DFT results

Crystal; Space group; Case; Functional; Surface formation energy [J/m^2]
Mg7Pd2Ga2; C2/m; (010) surface plane; r2SCAN meta-GGA; 0.98